First-principles data

monoclinic hafnium oxide (P2₁/c), Rh-on-Hf substitution, charge -2, spin 1/2, about C1 symmetry, nucleus: O with 2 Hf at 1.99 to 2.09 Å and 1 Rh at 2.02 Å, 2.02 Å from the atom with the most spin / r2SCAN on HSE06 geometries / eQV_zz/h at the ¹⁷O nucleus: -3.35 MHz / Voronoi spin population of the atom: -0.005 electrons
monoclinic ZrO2 (P21/c), Sc on Zr's site next to Ta on Zr's site, charge +1, spin 1/2, about C1 symmetry, nucleus: O with 3 Zr at 2.05 to 2.20 Å, 2.71 Å from the atom with the most spin / r2SCAN on HSE06 geometries / eQV_zz/h at the ¹⁷O nucleus: -1.66 MHz / Voronoi spin population of the atom: 0.071 electrons